Computed values

According to G₀W₀@r2SCAN, ScZr6N8 (space group Fm-3m, No. 225) (start: r²SCAN) has a quasiparticle weight Z at the Fermi level by G0W0 from r2SCAN of 0.73, a narrowing of the bands at the Fermi level by G0W0 from r2SCAN of -5 % and an occupied bandwidth by G0W0 from r2SCAN of 7.28 eV.
At the G₀W₀@r2SCAN level, AgV4O10 (space group Cm, No. 8) (start: r²SCAN) shows a quasiparticle weight Z at the Fermi level by G0W0 from r2SCAN of 0.52, a narrowing of the bands at the Fermi level by G0W0 from r2SCAN of -8 % and an occupied bandwidth by G0W0 from r2SCAN of 0.51 eV.